DFT results

compound & space group & system & method & remark & E$_{surf}$ [J m⁻²] \\
\hline
Ga2S3 & R-3m & (10-11) surface & r2SCAN+rVV10 & perhaps lowered by a distortion & 0.36 \\
orthorhombic La2CoO4 & Cmce & (100) surface & DFT-r2SCAN & - & 0.96 \\